{"formula": "MgO", "case": "under 1.5 GPa pressure", "xc": "PBE", "mean electron mass [electron masses]": 0.34}
{"formula": "WMo2", "sg": "Fmmm", "case": "under biaxial strain of -0.75% in the (001) plane", "xc": "EAM (force field)", "lowest optical phonon at the zone centre (negative if imaginary) [cm⁻¹]": 122.2}
{"formula": "Hf2PtNiSi2", "sg": "P21/m", "xc": "SevenNet-l3i5 (machine-learned potential)", "remark": "without LO-TO splitting", "top optical phonon [cm⁻¹]": 352}
{"formula": "ordered Sn0.5Si0.5O2", "sg": "I41md", "xc": "PBEsol", "volume [Å³ per atom]": 10.0}